DFT results

Zn<sub>6</sub>S<sub>5</sub>Te (Cm, #8), +2% uniaxial strain along [010] by PET-OMat-S (machine-learned potential) -> strain energy E<sub>s</sub> 2.153 meV per atom, σ (uniaxial, tension positive) 1.586 GPa
Li<sub>2</sub>InI<sub>3</sub> (P-4m2, #115), at 4 GPa by PBEsol+D3(BJ) -> V/N 27.4 Å³/atom